DFT results

| Compound | System | Theory | Remark | Result |
|---|---|---|---|---|
| amorphous indium gallium zinc oxide with an atomic ratio of In:Ga:Zn = 1:4:1 | O atom (bonded to 1 In and 3 Ga at 1.87 to 2.60 Å), quenched structure 4, no defects | HSE06 on r²SCAN geometries | such values missed their lab check; a learned potential made the glass | ¹⁷O quadrupole coupling constant (C_Q) 3.03 MHz |
| Ga2O3 in the amorphous phase | O atom (bonded to 3 Ga; 3.12 Å from the defect) at interstitial H (charge -1; as a hydroxyl; nearest metals Ga at 2.5 Å, Ga at 2.5 Å, Ga at 2.7 Å, Ga at 2.9 Å and Ga at 3.1 Å) | HSE06 on r²SCAN geometries | such values missed their lab check; a learned potential made the glass; metals trap two of the electrons | ¹⁷O quadrupole coupling constant (C_Q) 6.17 MHz |
| amorphous In-Ga-Zn oxide (In:Ga:Zn = 3:1:2) | O atom (bonded to 1 In, 1 Ga and 1 Zn; 3.03 Å from the defect) at an O vacancy with one H 2.3 Å away (charge -1; as H on metal; the missing O was bonded to 3 In and 1 Ga; the metals nearest to the vacant site are Ga at 1.8 Å, In at 2.1 Å, In at 2.3 Å, In at 2.7 Å and Zn at 3.0 Å) | r2SCAN | such values missed their lab check; a learned potential made the glass; the structure isn't a minimum in HSE06; it may ionize in a larger cell; metals trap two of the electrons, and in HSE06 such forms are almost never as stable as charge +1 | ¹⁷O quadrupole coupling constant (C_Q) 5.09 MHz; EFG tensor asymmetry 0.40 |
| amorphous Ga-Zn oxide (Ga:Zn = 5:1) | O atom (bonded to 2 Ga and 1 Zn; to 1 Ga and 2 Zn without the defect; 2.57 Å from the defect) at an O vacancy (charge +2; the missing O was bonded to 3 Ga; nearest metals Ga at 1.9 Å, Ga at 2.6 Å, Ga at 2.8 Å, Ga at 3.0 Å and Ga at 3.0 Å) | LAK on r²SCAN geometries | such values missed their lab check; a learned potential made the glass; includes a lasting rearrangement of the glass | ¹⁷O quadrupole coupling constant (C_Q) 5.69 MHz |
| amorphous indium gallium oxide with an atomic In:Ga ratio of 3:1 | O atom (bonded to 2 In and 1 Ga at 1.88 to 2.13 Å), quenched structure 8, no defects | HSE06 on r²SCAN geometries | such values missed their lab check; a learned potential made the glass | ¹⁷O quadrupole coupling constant (C_Q) 3.68 MHz |
| amorphous gallium zinc oxide with an atomic Ga:Zn ratio of 1:1 | O atom (bonded to 2 Ga and 2 Zn; 2.72 Å from the defect) at an O vacancy holding two H (charge 0; as two H on metals; the missing O was bonded to 2 Ga and 1 Zn; nearest metals Ga at 1.7 Å, Ga at 2.0 Å, Zn at 2.4 Å, Zn at 3.0 Å and Zn at 3.3 Å) | HSE06 on r²SCAN geometries | such values missed their lab check; a learned potential made the glass | ¹⁷O quadrupole coupling constant (C_Q) 4.38 MHz |
| amorphous indium gallium oxide with an atomic In:Ga ratio of 1:5 | O atom (bonded to 1 In and 2 Ga; 3.86 Å from the defect) at an O vacancy holding two H (charge 0; as two H on metals; the missing O was bonded to 1 In and 2 Ga; nearest metals Ga at 2.0 Å, In at 2.0 Å, Ga at 2.4 Å, Ga at 3.0 Å and Ga at 3.2 Å) | HSE06 on r²SCAN geometries | such values missed their lab check; a learned potential made the glass | ¹⁷O quadrupole coupling constant (C_Q) 5.74 MHz |
| amorphous indium zinc oxide with an atomic In:Zn ratio of 2:1 | O atom (bonded to 3 In and 1 Zn; 2.74 Å from the defect) at interstitial H (charge +1; as a hydroxyl; nearest metals Zn at 2.4 Å, In at 2.5 Å, In at 2.6 Å, In at 2.7 Å and Zn at 2.8 Å) | LAK on r²SCAN geometries | such values missed their lab check; a learned potential made the glass | ¹⁷O quadrupole coupling constant (C_Q) 3.22 MHz |
| amorphous gallium zinc oxide with an atomic Ga:Zn ratio of 1:2 | O atom (bonded to 1 Ga and 3 Zn; 3.45 Å from the defect) at interstitial H (charge -1; as H on metal; nearest metals Zn at 1.6 Å, Zn at 1.6 Å, Ga at 3.0 Å, Zn at 3.5 Å and Zn at 3.6 Å) | HSE06 on r²SCAN geometries | such values missed their lab check; a learned potential made the glass; usually not the lowest form at this charge; includes a lasting rearrangement of the glass | ¹⁷O quadrupole coupling constant (C_Q) -2.67 MHz |
| amorphous indium gallium zinc oxide with an atomic ratio of In:Ga:Zn = 2:3:1 | O atom (bonded to 2 Ga and 1 Zn; 3.69 Å from the defect) at an O vacancy holding one H (charge -1; as H on metal; the missing O was bonded to 1 In, 2 Ga and 1 Zn; nearest metals Ga at 1.6 Å, Ga at 1.8 Å, Zn at 2.5 Å, In at 2.8 Å and Ga at 3.3 Å) | LAK on r²SCAN geometries | such values missed their lab check; a learned potential made the glass; metals trap two of the electrons, and in HSE06 such forms are almost never as stable as charge +1; the sign means little, as η is near 1 | ¹⁷O quadrupole coupling constant (C_Q) -4.85 MHz |
| amorphous indium gallium zinc oxide with an atomic ratio of In:Ga:Zn = 1:3:6 | O atom (bonded to 1 Ga and 2 Zn; 3.95 Å from the defect) at an O vacancy (charge +2; the missing O was bonded to 1 Ga and 3 Zn; nearest metals Zn at 2.2 Å, Ga at 2.3 Å, Zn at 2.5 Å, Zn at 2.6 Å and Ga at 3.1 Å) | HSE06 on r²SCAN geometries | such values missed their lab check; a learned potential made the glass; includes a lasting rearrangement of the glass | ¹⁷O quadrupole coupling constant (C_Q) 5.27 MHz |
| amorphous indium gallium zinc oxide with an atomic ratio of In:Ga:Zn = 5:1:6 | O atom (bonded to 1 Ga and 2 Zn; 2.92 Å from the defect) at an O vacancy holding one H (charge +1; as H on metal; the missing O was bonded to 3 In and 1 Ga; nearest metals Ga at 1.7 Å, In at 2.4 Å, In at 2.4 Å, In at 2.8 Å and Zn at 3.5 Å) | HSE06 on r²SCAN geometries | such values missed their lab check; a learned potential made the glass | ¹⁷O quadrupole coupling constant (C_Q) 5.48 MHz |